First-principles data

Calculations on Zr3Pd4Bi4 (space group P-43m) with r²SCAN yield a K0 of 98 GPa. With r²SCAN, we obtain for a (10-17) slab of Ca2Al3Si (calcium aluminum silicide) (space group R-3m, #166) a work function of 3.2 eV. Calculations on Sb2Se2Te (space group C2/m, #12) with r²SCAN+rVV10 yield a calculated energy band gap of 0.5 eV. Measurements on ZnTe0.5Se0.5 (alloy, F-43m) find a band gap of 2.12 eV. With GW (G₀W₀@HSE06), we obtain for ordered ZnTe0.5Se0.5 (space group R3m, #160) a calculated energy band gap of 2.0 eV.